When the recoil ejection of Si from the surface of (111)-oriented Si slab with one Si-H bond per top atom, to which 1.7 HF per nm² is then added (kick along the outward normal to the Si atom and not to its ligands, which has 1 Si-Si, 2 Si-F and 1 Si-H bonds to the surface or its ligands and lies 0.65 Å below the highest atom, 1.15 nm² cell at 0 K) is calculated with r²SCAN molecular dynamics (remark: not checked against measurements), the estimated outward kinetic energy of the ejected SiHF2 after a recoil of 5.359 eV is 0.71 eV, the estimated outward kinetic energy of the ejected SiHF2 after a recoil of 6.918 eV is 1.76 eV, the estimated outward kinetic energy of the ejected SiHF2 after a recoil of 11.53 eV is 3.73 eV, the estimated outward kinetic energy of the ejected SiHF2 after a recoil of 15.8 eV is 4.58 eV and the estimated outward kinetic energy of the ejected SiH after a recoil of 21.75 eV is 6.40 eV.